Computed values

Sr5Ru4O15 (P-3c1, #165) by DFT-r2SCAN → shortest Ru–O distance 1.83 Å, shortest Sr–O distance 2.55 Å
C12H6MnN2O4 (C2/c, #15) by r2SCAN+rVV10 → energy offset ΔE to the next same-spin valence band 0.00 eV
BaB2H6 (R3m, #160) by r2SCAN+rVV10 → shortest B–H distance 1.23 Å, shortest Ba–H distance 2.77 Å
La6Ir3Ge (P21/m, #11) by DFT-r2SCAN → shortest La–Ir distance 2.80 Å, shortest La–Ge distance 3.14 Å
Au(SeH)Se (C2/m, #12) by r2SCAN+rVV10 → N(EF) 0.043 per eV per atom
AgScTe2O8 (Cmmm, #65) by DFT-r2SCAN → ⟨V_Bader⟩(Ag) 15.6 Å3, ⟨V_Bader⟩(Sc) 8.7 Å3, ⟨V_Bader⟩(Te) 9.4 Å3, ⟨V_Bader⟩(O) 13.5 Å3
Rb2LaAcSe4 (P2/m, #10) by r2SCAN+rVV10 → main component Vzz of the EFG tensor at La 4.15 ×10²¹ V/m², ηQ(La) 0.16, size of the La NMR quadrupolar coupling CQ 20.7 MHz, max. NQR freq. (La) 4.42 MHz, main component Vzz of the EFG tensor at Ac 11.5 ×10²¹ V/m², ηQ(Ac) 0.23
Hf2Ni (I4/mcm, #140) by DFT-r2SCAN → average net Bader charge per Hf atom 0.78 e, average net Bader charge per Ni atom -1.56 e